Calculated properties

1. Ti2Nb2CN3 (P4mm), (110) surface, 10.8 Å film: r2SCAN+rVV10 theoretical band gap 0.00 eV
2. BaIr2GaSn (P4/nmm): r2SCAN+SOC density of states within about 0.2 eV of the Fermi level 0.440 states/eV per atom